Calculated properties

CoNi$_6$Pt [P$\bar{6}$m2, no. 187] / r2SCAN / formation energy 0.01 eV/atom
KBaInF6 [P-31c] / r2SCAN / formation energy -3.29 eV/atom